Computed values

Formula & System & Functional & Remark & Mean H-O ICOHP for added H bonded to 1 O [eV] & Mean hydrogen–oxygen bond order (ICOBI) for added hydrogen bound to 1 O \\
\hline
α-quartz SiO2(0001) with 9.7 F per nm², after adsorption of 0.7 HF per nm² & simulation cell with a 1.44 nm² cross-section parallel to the surface & r²SCAN+rVV10 & a rebuilt layer, which a real surface needn't reach; from a provisional projection & -9.36 & 0.77 \\